[SevenNet-0 (machine-learned potential)] MnCu4Al5 (P4/mmm) (remark: without LO-TO splitting): maximum zone-center phonon frequency (no LO-TO splitting) = 363 cm⁻¹
[PET-OMat-S (machine-learned potential)] Ni3HgAl2 (P4/mmm) (remark: without LO-TO splitting): maximum zone-center phonon frequency (no LO-TO splitting) = 336 cm⁻¹
[MACE-MPA-0 (machine-learned potential)] NaAu5Zn (I-4m2) (remark: without LO-TO splitting): maximum zone-center phonon frequency (no LO-TO splitting) = 176 cm⁻¹
[HSE06] LaZnGe (P63/mmc) (remark: without LO-TO splitting): maximum zone-center phonon frequency (no LO-TO splitting) = 244 cm⁻¹
[HSE06] SrTiH4 (R-3m), at 6 GPa (remark: without LO-TO splitting): maximum zone-center phonon frequency (no LO-TO splitting) = 1647 cm⁻¹
[PET-OMat-S (machine-learned potential)] ZrPd7Pt (Imm2) (remark: without LO-TO splitting): maximum zone-center phonon frequency (no LO-TO splitting) = 192 cm⁻¹
[PET-OMat-S (machine-learned potential)] Lu2ScInN (P4/mmm) (remark: without LO-TO splitting): maximum zone-center phonon frequency (no LO-TO splitting) = 429 cm⁻¹
[HSE12s] Rh7Au (Fm-3m) (remark: without LO-TO splitting): maximum zone-center phonon frequency (no LO-TO splitting) = 245 cm⁻¹
[MACE-MPA-0 (machine-learned potential)] Ti3Co2NiSi3 (Amm2) (remark: without LO-TO splitting): maximum zone-center phonon frequency (no LO-TO splitting) = 407 cm⁻¹
[MACE-MPA-0 (machine-learned potential)] Co2NiAl (P4/mmm) (remark: without LO-TO splitting): maximum zone-center phonon frequency (no LO-TO splitting) = 311 cm⁻¹
[HSE06+D3(BJ)] C5H4N2O2 (P2_1/m), at 1 GPa (remark: without LO-TO splitting): maximum zone-center phonon frequency (no LO-TO splitting) = 3288 cm⁻¹
[PET-OMat-S (machine-learned potential)] V6MoFe (P4/mmm) (remark: without LO-TO splitting): maximum zone-center phonon frequency (no LO-TO splitting) = 301 cm⁻¹
[r²SCAN] Cu5Ge (R32) (remark: without LO-TO splitting): maximum zone-center phonon frequency (no LO-TO splitting) = 245 cm⁻¹
[MACE-MPA-0 (machine-learned potential)] NiCu2Sn4 (R-3m) (remark: without LO-TO splitting): maximum zone-center phonon frequency (no LO-TO splitting) = 189 cm⁻¹
[PET-OMat-S (machine-learned potential)] Au9InSn2 (P4/mmm) (remark: without LO-TO splitting): maximum zone-center phonon frequency (no LO-TO splitting) = 120 cm⁻¹
[r2SCAN+D3(BJ)] C10H2Cl2O2S2 (P2_1/c), at 4 GPa (remark: without LO-TO splitting): maximum zone-center phonon frequency (no LO-TO splitting) = 3286 cm⁻¹
[r²SCAN] MoPd12 (Im-3) (remark: without LO-TO splitting): maximum zone-center phonon frequency (no LO-TO splitting) = 222 cm⁻¹
[PBEsol] Pb7Bi3O2 (I4/mmm) (remark: without LO-TO splitting): maximum zone-center phonon frequency (no LO-TO splitting) = 233 cm⁻¹
[PBEsol] InMgTiCl6 (P312) (remark: without LO-TO splitting): maximum zone-center phonon frequency (no LO-TO splitting) = 334 cm⁻¹
[PET-OMat-S (machine-learned potential)] La2TeS (R-3m) (remark: without LO-TO splitting): maximum zone-center phonon frequency (no LO-TO splitting) = 257 cm⁻¹
[MACE-MPA-0 (machine-learned potential)] potarite (PdHg) (P4/mmm) (remark: without LO-TO splitting): maximum zone-center phonon frequency (no LO-TO splitting) = 141 cm⁻¹
[SevenNet-l3i5 (machine-learned potential)] TiSiP (P4/nmm) (remark: without LO-TO splitting): maximum zone-center phonon frequency (no LO-TO splitting) = 437 cm⁻¹
[r²SCAN] TaRh2Co (Ama2) (remark: without LO-TO splitting): maximum zone-center phonon frequency (no LO-TO splitting) = 268 cm⁻¹
[MACE-MPA-0 (machine-learned potential)] ZrCoPtAl (F-43m) (remark: without LO-TO splitting): maximum zone-center phonon frequency (no LO-TO splitting) = 257 cm⁻¹